Simulation summary

- PbHfCO in P3m1, at 1.5 GPa: rev-vdW-DF2 dilatation ΔV/V -1.625 %
- VWO5 in No. 107, under 3 GPa: PBE dilatation ΔV/V -2.256 %
- CsPbI2Br in No. 123, under 2 GPa: PBEsol dilatation ΔV/V -8.296 %
- ZnSnO2 in No. 129, under 8 GPa: rev-vdW-DF2 dilatation ΔV/V -9.960 %
- SnTiN2 in R-3m, at 10 GPa: PBEsol dilatation ΔV/V -5.151 %
- TiMoN2 in No. 194, under 8 GPa: PBEsol dilatation ΔV/V -2.286 %
- KLaZr2O6 in No. 123, under 5 GPa: PBEsol dilatation ΔV/V -2.790 %
- ordered W0.5Mo0.5O3 in No. 123, under 10 GPa: PBEsol dilatation ΔV/V -3.880 %